Computed values

HSE06 run on (110) InZnBa2 surface (Fm-3m), 5.8 Å film (remark: doubtful: it includes the strain energy of another functional's geometry) finished: surface energy = 0.44 J/m2
HSE06+D3(BJ) run on In3Te4 (R-3m), Te-site S (3-fold site), 1 in 16 finished: density of states within about 0.4 eV of the Fermi level = 0.193 states/eV per atom
PBEsol run on (100) InCu2Lu2 surface (P4/mbm), 3.6 Å film finished: density of states within about 0.2 eV of the Fermi level = 0.897 states/eV per atom
HISS run on (010) PdRh5Y6 surface (Cmmm), 7.2 Å film (remark: doubtful: it includes the strain energy of another functional's geometry) finished: surface energy = 1.39 J/m2